Compound & System & Functional & Remark & Transition level above valence band of bixbyite In2O3 (+6/+5) [eV] & Transition level above valence band of bixbyite In2O3 (+5/+4) [eV] \\
\hline
O vacancy with 2 N in place of 2 O beside it near the interface of amorphous Al2O3 on bixbyite In2O3(001) & 0.0 Å into the bixbyite In2O3 from interface 1 & HISS & one site in one model; a metastable level in HSE06; involves a charge at which two N have bonded as N2 or its anion; includes a wider rearrangement of the stack; the same calculation in HSE06 missed its lab check & 2.05 & 1.31 \\